Ba2YGaS5 (Cmc2_1, no. 36), (010) biaxial strain, ε = -1.5% / PBEsol / longest distance from S to its first shell of neighbours: 2.663 Å / strain normal to the (010) plane: 1.980 %
PbAs2S4 (Pnma, no. 62) / PBE / longest distance from S to its first shell of neighbours: 2.522 Å
Fe2GeS2Se (Pc, no. 7), -1.6% strain applied along the [001] axis / PBEsol / longest distance from S to its first shell of neighbours: 2.365 Å / mean transverse strain: 0.274 %
CdSbS2Br (C2/m, no. 12), +3% strain applied along the [100] axis / r2SCAN / longest distance from S to its first shell of neighbours: 3.018 Å / mean transverse strain: -0.676 %
NbW2MoS8 (Pmm2, no. 25), (010) biaxial strain, ε = +1% / r2SCAN+D3(BJ) / longest distance from S to its first shell of neighbours: 2.457 Å / strain normal to the (010) plane: -0.312 %
Li3V3S5Se (Cm, no. 8), (001) biaxial strain, ε = +0.75% / PBEsol / longest distance from S to its first shell of neighbours: 2.661 Å / strain normal to the (001) plane: -0.657 %
Zn8S2Se3Te3 (Pm, no. 6), (001) biaxial strain, ε = -3% / PBE / longest distance from S to its first shell of neighbours: 2.407 Å / strain normal to the (001) plane: 1.742 %
TaNb3S8 (P2/m), -2% biaxial strain in the (001) plane / PBE+D3(BJ) / longest distance from S to its first shell of neighbours: 2.459 Å / strain normal to the (001) plane: 0.644 %
ordered W0.25Mo0.75S2 (Imm2, no. 44), (010) biaxial strain, ε = +0.8% / PBE+D3(BJ) / longest distance from S to its first shell of neighbours: 2.412 Å / strain normal to the (010) plane: -0.259 %
TaNbS5 (Amm2, no. 38) / PBE / longest distance from S to its first shell of neighbours: 2.565 Å
TiSO5 (Pnma, no. 62), (100) biaxial strain, ε = +1.6% / PBE / longest distance from S to its first shell of neighbours: 1.496 Å / strain normal to the (100) plane: -1.073 %
K3SbS4 (Cmc21), -1% biaxial strain in the (001) plane / PBE / longest distance from S to its first shell of neighbours: 2.376 Å / strain normal to the (001) plane: 0.426 %
ZrWMo2S8 (Pmm2, no. 25), -1% strain applied along the [100] axis / PBE+D3(BJ) / longest distance from S to its first shell of neighbours: 2.557 Å / mean transverse strain: 0.181 %
Na2KS3 (Amm2, no. 38), +0.75% strain applied along the [100] axis / PBE / longest distance from S to its first shell of neighbours: 2.152 Å / mean transverse strain: -0.162 %
GeSn3S5Se3 (Pm, no. 6), (001) biaxial strain, ε = +1.6% / PBE+D3(BJ) / longest distance from S to its first shell of neighbours: 2.631 Å / strain normal to the (001) plane: -1.726 %
Pd3PtSe4S4 (P-1, no. 2), (001) biaxial strain, ε = +3% / PBEsol / longest distance from S to its first shell of neighbours: 2.434 Å / strain normal to the (001) plane: -8.441 %
TaWMo2S8 (Pmm2), +3.6% uniaxial strain along [100] / PBE+D3(BJ) / longest distance from S to its first shell of neighbours: 2.452 Å / mean transverse strain: -0.637 %
NbWMo2S8 (Pmm2, no. 25), under an applied pressure of 3 GPa / PBE+D3(BJ) / longest distance from S to its first shell of neighbours: 2.431 Å / change in volume: -4.498 %
NbWS4 (Cm), -1.2% biaxial strain in the (100) plane / PBE+D3(BJ) / longest distance from S to its first shell of neighbours: 2.453 Å / strain normal to the (100) plane: 0.328 %
CuHg3S4 (Pmm2, no. 25), (010) biaxial strain, ε = -1% / PBEsol / longest distance from S to its first shell of neighbours: 2.554 Å / strain normal to the (010) plane: 1.022 %
Pt2SSeTe2 (Pm, no. 6), (001) biaxial strain, ε = +1% / rev-vdW-DF2 / longest distance from S to its first shell of neighbours: 2.521 Å / strain normal to the (001) plane: -0.723 %
ordered PbS0.125Se0.875 (Amm2, no. 38), +1% strain applied along the [100] axis / rev-vdW-DF2 / longest distance from S to its first shell of neighbours: 3.170 Å / mean transverse strain: -0.062 %
Cd5S3SeTe (Imm2, no. 44), under an applied pressure of 6 GPa / PBE / longest distance from S to its first shell of neighbours: 2.509 Å / change in volume: -9.546 %
CrSBr (Pmmn), +1.6% uniaxial strain along [001] / rev-vdW-DF2 / longest distance from S to its first shell of neighbours: 2.392 Å / mean transverse strain: -0.141 %